First-principles data

Task: estimate the r²SCAN+rVV10 result for a cubic magnesium germanide (111)/monoclinic arsenic telluride (001) stack.
Answer: ideal work of separation (W_sep) 0.67 J m-2, shortest interfacial contact distance 2.70 angstrom and interfacial dipole -1.42 eV

Task: estimate the r²SCAN+rVV10 with HSE06 band edges result for trigonal calcium magnesium nitride (0001) grown on c-BN(110).
Answer: VBO (film − the substrate) 2.58 eV and CBO (film − the substrate) 0.09 eV

Task: estimate the r²SCAN with HSE06 band edges result for the VPt/germanium(110) contact (remark: this method failed its lab check).
Answer: n-type SBH 0.51 eV and p-type SBH 0.15 eV

Task: estimate the r²SCAN+rVV10 result for the palladium(001)–C54-structured titanium disilicide (111) interface.
Answer: interlayer distance at the interface 0.27 angstrom

Q: What does r²SCAN with HSE06 band edges give for the dihafnium silicide/gallium nitride (0001) contact (remark: this method failed its lab check)?
A: The n-type SBH is 1.31 eV and the p-type SBH is 1.84 eV.

Task: estimate the r²SCAN with hybrid band edges result for the a-Hf0.7Ga0.3O1.13N0.48/gallium nitride insulator-semiconductor interface (remark: a learned potential made the glass; this method failed a lab check: barrier for electrons).
Answer: CBO (insulator − the semiconductor) 1.214 eV

Task: estimate the r²SCAN with HSE06 band edges result for the scandium monosilicide/silicon(110) contact, with Pt segregated at the interface (remark: this method failed its lab check).
Answer: n-type SBH 0.61 eV and p-type SBH 0.51 eV

Q: What does r²SCAN+rVV10 with HSE06 band edges give for cubic rubidium telluride (110) grown on orthorhombic strontium stannate (001)?
A: The VBO (film − the substrate) is 2.09 eV and the CBO (film − the substrate) is 1.04 eV.

Task: estimate the HSE06 result for cubic cadmium sulfide (110) grown on cubic cadmium selenide (110), fit 2 (remark: this method missed its lab check).
Answer: VBO (film − the substrate) -0.55 eV and CBO (film − the substrate) 0.17 eV

Task: estimate the r²SCAN+rVV10 result for a rhombohedral aluminum fluoride (01-12)/cubic tantalum carbide (100) stack (remark: this method missed its lab check).
Answer: film's static dielectric constant along the surface normal 4.87

Q: What does r²SCAN+rVV10 give for Pt(001) on In2O3(110) (bixbyite structure) (remark: this method failed a lab check: a work of adhesion's change between two substrates)?
A: The separation work is 1.81 J m-2, the work of adhesion (lesser of the work of separation and twice the metal surface energy) is 1.81 J m-2 and the wetting angle is 106 °.

Task: estimate the r²SCAN+rVV10 with HSE06 band edges result for I-4 Ni3P(110) on P4/nmm LaOCl(001) (remark: this method failed a lab check: a barrier's change between two metals on one substrate).
Answer: n-type SBH 1.71 eV and p-type SBH 3.89 eV